Computed values

DFT-PBEsol run on Mo2W2Ta3P7 in P3m1, #156, Mn_W center (site 1 of 2), 1 of 6 replaced finished: substitution energy = 0.26 eV
r²SCAN+D3(BJ)+SOC run on CaTi2O4 in Cmcm, Re substituting for Ti, 1 in 12 finished: substitution energy = 5.54 eV
MACE-MPA-0 (machine-learned potential) run on WTaN in P31m, #157, C_N center (site 2 of 2), 1 of 9 replaced finished: substitution energy = 0.52 eV
hybrid DFT (HSE06) run on Ga3P2As in P3m1, Cd substituting for Ga (site 4 of 6), 1 in 18 (remark: doubtful: it includes the strain energy of another functional's geometry) finished: substitution energy = 1.52 eV
DFT (r2SCAN) run on BaCuSn in P63/mmc, Ni substituting for Cu, 1 in 8 finished: substitution energy = 0.35 eV
r²SCAN+rVV10 run on cinnabar (HgS), Cr_Hg center, 1 of 12 replaced finished: substitution energy = -0.57 eV
r²SCAN+D3(BJ) run on chalcopyrite MgSiAs2, Nb_Mg center, 1 of 16 replaced finished: substitution energy = 2.90 eV
DFT (r2SCAN) run on L12 InPt3 in Pm-3m, #221, Cu_In center, 1 of 8 replaced finished: substitution energy = 1.62 eV
DFT-PBEsol run on ScO2 in C2/m, #12, Lu_Sc center, 1 of 8 replaced finished: substitution energy = 0.08 eV
DFT (LDA) run on GaInAg2Se2Te2 in C2, #5, Bi_Se center, 1 of 8 replaced (remark: doubtful: it includes the strain energy of another functional's geometry) finished: substitution energy = 1.56 eV
DFT (r2SCAN) run on In2PtCa8 in P-1, #2, Sn_In center, 1 of 6 replaced finished: substitution energy = -0.74 eV
r²SCAN+rVV10 run on TaScMg2O6 in R3, #146, Zr_Sc center, 1 of 4 replaced (remark: doubtful: it includes the strain energy of another functional's geometry) finished: substitution energy = 2.05 eV